Q: What does LAK on r2SCAN geometries give for an O atom (bonded to 3 In and 1 Zn at 2.00 to 2.28 Å) in amorphous oxide of In and Zn in the atomic ratio 2:1 (pristine, quenched model 1) (remark: such values missed their lab check; a learned potential made the glass)?
A: The quadrupole coupling C_Q of ¹⁷O is 1.39 MHz.

Q: What does ωB97M-V//ωB97X-D3(BJ) give for the SiFCl2⁺ + Br dissociation pathway of isolated SiFCl2Br⁺ (remark: not checked against measurements)?
A: The dissociation energy at 0 K is 1.07 eV.

Task: estimate the rev-vdW-DF2 result for the H2O(a) + O(a) → 2 OH(a) step on the CoAl(110) slab with both Al and Co in the terminating layer (remark: this method missed its lab check; a lower minimum lies just before the saddle; the top lies below the separated reactants or products).
Answer: activation barrier from the separately adsorbed reactants -0.09 eV

Q: What does HSE06 on r2SCAN geometries give for an O atom (neighbours Ga at 1.90 Å (which has 4 O), Zn at 2.02 Å (5 O), Zn at 2.07 Å (4 O), Zn at 2.10 Å (5 O); 3.96 Å from the defect) at an O vacancy (charge 0; the missing O was bonded to 1 In, 1 Ga and 1 Zn; nearest metals Ga at 1.4 Å, Zn at 1.5 Å, In at 2.8 Å, Ga at 3.3 Å and Zn at 3.5 Å) in In-Ga-Zn oxide (amorphous, 1:1:4 metal atomic ratio) (remark: such values missed their lab check; a learned potential made the glass)?
A: The quadrupole coupling C_Q of ¹⁷O is 2.06 MHz and the field-gradient asymmetry η is 0.70.

Q: What does r²SCAN give for a near-interface carbon interstitial in SiO2/4H-SiC(11-20) (2.2 Å into the amorphous SiO2 from interface 1, bonded to 1 O + 1 Si at charge +2, bonded to 1 O + 2 Si at charge -2, Fermi level at the VBM of 4H-SiC, against graphite) (remark: one site in one model; includes a wider rearrangement of the stack; not checked against measurements)?
A: The formation energy (charge +1) is 3.99 eV, the formation energy (charge 0) is 4.02 eV and the formation energy (charge -1) is 6.96 eV.

Q: What does B2GP-PLYP-D3(BJ)//ωB97X-D3(BJ) give for the gas-phase dissociative ionization e⁻ + Co(OMe) → Co + OCH3⁺ (rearranged) + 2 e⁻ (remark: not checked against measurements; a ground state's spin is unsure)?
A: The thermochemical threshold energy at 0 K is 9.75 eV.

Q: What does ωB97X-D3(BJ) give for the gas-phase oxidative addition WCp2 + SiH2Cl2 → WH(SiHCl2)Cp2 (remark: spin-contaminated)?
A: The activation entropy at 298 K and 1 bar (from separated reactants, singlet path) is -185.4 J/(mol K) and the zero-point contribution to the activation enthalpy (from separated reactants, singlet path) is 2.4 kJ/mol.

Q: What does PBE0-D3(BJ) give for the gas-phase reaction AlH2I → AlHI + H (remark: not checked against measurements)?
A: The bond dissociation enthalpy at 298 K is 323.6 kJ/mol and the reaction entropy at 298 K and 1 bar is 120 J/(mol K).

Q: What does PBEsol give for aluminum- and germanium-doped Pca2_1 ZrO2 with the two dopants on 12.5% and 6.25% of the cation sites respectively and 3.12% of the O sites vacant for charge compensation (0 GPa, Zr26Al4Ge2O62 quasirandom supercell, single configuration) (remark: not checked against measurements; the polar phase is strongly distorted)?
A: The lattice constant a is 5.262 Å, the lattice constant b is 5.007 Å and the lattice constant c is 5.043 Å.

Task: estimate the LC-ωPBE-D3(BJ)/SMD//B3LYP-D4 result for the cleavage of the silicon–chlorine bond by aqueous F⁻ on a halogen-etched silicon surface modeled as a Si(SiH3)3–Cl cluster (microsolvated by 3 extra waters, 1 mol/L etchant, associative route) (remark: this method missed its lab check; no saddle was found, so a constrained structure stands in for it; in ωB97M-V/SMD it lies below a neighboring minimum, so is no barrier from that side).
Answer: Gibbs energy of the first transition state relative to the separated reactants (Si-F forms, 25 °C) 33.5 kJ/mol

Task: estimate the ωB97M-V//ωB97X-D3(BJ) result for gaseous SiF2Cl2 (name: dichlorodifluorosilane).
Answer: Cl 3p share of the extra electron's orbital in the relaxed anion 34 %, Si 3s share of the extra electron's orbital in the relaxed anion 32 %, Si 3p share of the extra electron's orbital in the relaxed anion 21 %, F 2p share of the extra electron's orbital in the relaxed anion 5 %, share of the extra electron's orbital in the relaxed anion that lies outside the free atoms' occupied shells 6 % and root-mean-square radius of the extra electron's orbital in the relaxed anion 2.0 Å

Task: estimate the PBE0-D3(BJ)/SMD//B3LYP-D4 with 12 explicit outer waters result for [Sb(OH)4]⁻ + H3PO4 = [Sb(HPO4)(OH)2(H2O)]⁻ + H2O (aqueous) (ligand, in any protonation state: phosphate) (remark: not checked against measurements, and ωB97M-V/SMD's mean absolute error on binding constants is 1.8 log units).
Answer: log10 of the equilibrium constant at 25 °C 9.1